DFT results

According to transition-state theory on rev-vdW-DF2//r²SCAN+rVV10 (no better than guessing on published processes), the initial uptake of RuO4 after the inhibitor trimethoxy(phenyl)silane (100 Pa; a layer with a one-molecule gap in each cell wherever it stays) on Cu(111) (clean) vs. a-SiO₂ (4.1 OH nm⁻²) (p_precursor = 10 Pa) (remark: this method missed its lab check on sticking probabilities; first steps on ideal surfaces, not a film's selectivity; one patch of a glass that a learned potential made; the limits are for a further step that takes 1 s or no time; the slab has a lower form; this approach missed its lab check on selectivity; uptake on Cu(111) may be too high) has a lower limit of the common logarithm of the Cu(111)-to-SiO₂ uptake-rate ratio at 150 °C of 12.2, a lower limit of the common logarithm of the Cu(111)-to-SiO₂ uptake-rate ratio at 250 °C of 10.7, a lower limit of the common logarithm of the Cu(111)-to-SiO₂ uptake-rate ratio at 350 °C of 9.6, an orders of magnitude by which uptake on Cu(111) is faster than on SiO₂ at 150 °C, upper limit of 24.7, an orders of magnitude by which uptake on Cu(111) is faster than on SiO₂ at 250 °C, upper limit of 23.1 and an orders of magnitude by which uptake on Cu(111) is faster than on SiO₂ at 350 °C, upper limit of 21.9.